Calculated properties

Compound	Symmetry	System	Functional	Net spin on all the Au atoms [electrons]	Net spin on all the N atoms [electrons]	Net spin on all the Si atoms [electrons]
diamond cubic Si	Fd-3m, No. 227	defect pair of a substitutional gold impurity and a substitutional nitrogen impurity, -1 charge state, S = 1/2, symmetry close to Cs	DD-PBE0 on HSE06 geometries	0.19	0.01	0.80